DFT results

We ran dielectric-dependent r2SCAN hybrid on r2SCAN geometries on Te substituting for P at the In core of a 30° Shockley partial in InP in F-43m (Burgers vector 1/6⟨112⟩, line along ⟨110⟩, glide plane (111), core structure: glide set, with its core atoms paired along the line, one defect per 16.7 Å of line) (remark: the same calculation in r2SCAN missed its lab check in Si; includes the potential of a charged line, which depends on the cell) and found that its binding energy to the dislocation in charge state +1 (positive = attractive) is 0.39 eV.
We ran r²SCAN on C interstitial at the Si core of the vacancy-type Frank partial in SiC in P6<sub>3</sub>mc (4H polytype, b = 1/4[0001], ξ along ⟨11-20⟩, faulted (0001) plane, lowest-energy core among those searched, 12.3 Å line length per defect) (remark: this method missed its lab check in Si; may include the metastable core's own relaxation) and found that its binding energy to the dislocation in charge state 0 (positive = attractive) is 5.61 eV, its binding energy to the dislocation in charge state +2 (positive = attractive) is 5.28 eV, its binding energy to the dislocation in charge state +1 (positive = attractive) is 4.96 eV and its binding energy to the dislocation in charge state -1 (positive = attractive) is 6.31 eV.